compound; space group; case; method; remark; result
NbMo; P4/nmm; -; r2SCAN+SOC; -; DOS near E_F (about ±0.2 eV) 0.603 states/eV per atom
PtPd3Se8; C2/m, No. 12; neutral Se antisite on the Pd site (Se(Pd)) (site 2 of 2), relative to the pure elements, supercell of 36 atoms; r2SCAN+rVV10; doubtful: the cell, or its vacuum, may be too small for this result; E_f 1.46 eV
Sc3Sb2S; P-3m1; -; PBEsol; without LO-TO splitting; highest Γ-point phonon frequency 287 cm⁻¹
CaVO3; -; film, in (100) orientation,, approximately 8 Å thick, with Se on the outermost O sites; PBEsol; -; work function 4.77 eV
SnGe3Si2N8; C2/m, No. 12; neutral missing Ge atom (V(Ge)) (6-fold site), relative to the pure elements, supercell of 28 atoms; r²SCAN; doubtful; E_f 6.50 eV
Fe2Pd3Ni; C2/m, No. 12; (1 0 0) slab, 11.8 Å thin film; PBEsol; -; γ_surf 2.10 J m-2
LiCrGe2O6; C2/c, No. 15; (0 1 0) slab, 8.5 Å thin film; PBEsol+U; doubtful: it includes the strain energy of another functional's geometry; γ_surf 1.83 J m-2
Sc3CuZnCd2Si2; Amm2; -; SevenNet-l3i5 (machine-learned potential); -; "polycrystalline shear wave velocity 2.416 km/s; θ_D from the mean sound velocity 306.9 K"
LiCu2TaSe4; P-42m; -; PBEsol; -; cell volume per atom 24.2 A^3/atom
LaAsP; P2_1/c, No. 14; (1 1 0) slab, 10.1 Å thin film; HLE17; -; work function 4.46 eV
Li2MnBr5; Cm, No. 8; Cd incorporated on the Mn sublattice (Cd(Mn)), site fraction 1/4; MGGAC; -; "total spin magnetic moment of the cell 3 μB; highest spin moment of any atom 3.959 μB"
Ca3Pt8In; R3m, No. 160; Zn incorporated on the In sublattice (Zn(In)), site fraction 1/4; HSE06; -; DOS near E_F (about ±0.4 eV) 0.377 states/eV per atom
CsNaTiO3; Cmcm; -; DD-RSH-CAM; -; "calculated maximum gap around the Fermi energy 7.288 eV; calculated occupied-unoccupied gap 7.288 eV"
Ag5PdAl; P1, No. 1; -; r²SCAN; -; "DOS near E_F (about ±0.4 eV) 0.299 states/eV per atom; energy of mixing ΔE_mix (reference states: Ag6Al and Pd6Al, both in space group R-3) -31.21 meV atom⁻¹"
YbTl3; -; film, in (111) orientation,, approximately 8 Å thick, with Pb on the outermost Tl sites; HSE06; doubtful; DOS near E_F (about ±0.2 eV) 0.545 states/eV per atom
Sc2GaSn3; I4_1/amd, No. 141; -; optPBE-vdW; -; DOS near E_F (about ±0.4 eV) 0.512 states/eV per atom
TaNb2W8; C2/m, No. 12; (1 1 0) slab, 9.3 Å thin film; r2SCAN+rVV10; -; γ_surf 4.27 J m-2
K2NaBP2; C2/m; neutral K vacancy (8-fold site), 36-atom cell; r²SCAN; -; "average outward breathing displacement of the defect's nearest neighbours 0.018 angstrom; maximum displacement of a host atom from its unrelaxed position 0.326 angstrom"
CoPt3Ni2; C2/m, No. 12; (1 0 0) slab, 6.5 Å thin film; LDA; doubtful: it includes the strain energy of another functional's geometry; γ_surf 2.45 J m-2
Sc4BBrCl4; C2/m; (010) surface, 3.6 Å film; HSE06; -; calculated band gap 0.89 eV
Ca2AlGeP; P21/m; neutral Ge vacancy, 30-atom cell; HSE03; -; "calculated maximum gap around the Fermi energy 0.382 eV; calculated occupied-unoccupied gap 0.381 eV"
TaW2Mo8; C2/m, No. 12; (1 1 0) slab, 4.1 Å thin film; HSE06; doubtful: it includes the strain energy of another functional's geometry; γ_surf 3.41 J m-2
TiNbGe; P-62m, No. 189; neutral missing Nb atom (V(Nb)), 27-atom simulation cell; SOGGA; -; DOS near E_F (about ±0.4 eV) 0.647 states/eV per atom
BaAuIn2Ge; Fmm2, No. 42; -; PBEsol; -; DOS near E_F (about ±0.4 eV) 0.358 states/eV per atom
tetragonal YNbO4; -; Sb incorporated on the Y sublattice (Sb(Y)), site fraction 1/8; HSE06; doubtful: the cell's symmetry or starting geometry may have kept it from a lower structure; energy of substitution 7.95 eV
NaCuF3; Pnma; -; HSE06; -; calculated band gap 4.16 eV
MnGa12; Im-3, No. 204; (0 0 1) slab, 11.2 Å thin film; HSE06; -; calculated band gap 0.00 eV
LuPd2Au2; C2/m, No. 12; -; PBEsol; -; "DOS near E_F (about ±0.4 eV) 0.477 states/eV per atom; maximum zone-centre vibrational frequency of the computational cell 151.2 cm⁻¹; energy of mixing ΔE_mix (reference states: LuPd4 and LuAu4, both in space group I4/m) -23.18 meV atom⁻¹"
Pd3CuGa2; P4/mmm, No. 123; (1 1 0) slab, 8.8 Å thin film; HSE06; -; work function 4.77 eV
ZrS2Br2; -; freestanding sheet; HISS; -; electron affinity χ 4.27 eV
2H-VS2; -; Sc incorporated on the vanadium sublattice (Sc(V)), site fraction 1/8; r2SCAN+D3(BJ); -; energy of substitution 0.00 eV
Ta2W2MoS10; Cm, No. 8; freestanding sheet, layer count 1; rVV10; -; ionization potential 5.90 eV